| formula | space group | theory | remark | formation energy from the elements [eV per atom] |
|---|---|---|---|---|
| tetragonal Ag4MoTe4 | No. 121 | PET-OMat-S (machine-learned potential) | - | 0.03 |
| tetragonal Hf4PtGa | No. 97 | GGA-PBEsol | - | -0.58 |
| Mg6Cd2Zn4Te3S9 | Pm | GGA-PBEsol | - | -0.87 |
| CrCu3 | I4/mmm | GGA-PBEsol | - | 0.23 |
| trigonal Mg2In2Se3Te2 | No. 164 | r2SCAN+D3(BJ) | - | -0.92 |
| CrIr5 | P-62m | PET-OMat-S (machine-learned potential) | - | -0.12 |
| Zr2Ru3NiSi2Ge | Amm2 | r²SCAN | - | -0.64 |
| Y2ZnIn | Imm2 | PET-MAD-S 1.6 (machine-learned potential) | - | -0.44 |
| monoclinic HgSnSTe | No. 10 | vdW-DF3-opt1 | doubtful: it includes the strain energy of another functional's geometry | -0.23 |
| tetragonal AgIn3As2S2 | No. 115 | BEEF-vdW | - | -0.33 |
| C2H6IAs | Pbca | r2SCAN+D3(BJ) | - | -0.21 |
| tetragonal HfZr2GeO8 | No. 139 | HSE06 | doubtful: it includes the strain energy of another functional's geometry | -2.89 |